First-principles data

| compound | symmetry | functional | density of states N(E) averaged over approximately E_F ± 0.2 eV [states/eV per atom] | average electron speed at the Fermi level [10⁵ m/s] |
|---|---|---|---|---|
| intermetallic Au2NiSn | #123 | LDA | 0.646 | 5.071 |